First-principles data

Within DFT (PBEsol), Yb at infinite dilution in triclinic ScTi9N9 [No. 2] is found to have a heat of solution of Yb on Sc's site of -0.15 eV, a heat of solution of Yb on Sc's site at saturation of 0.30 eV and a change of volume by one atom of Yb on Sc's site of 3.5 Å³.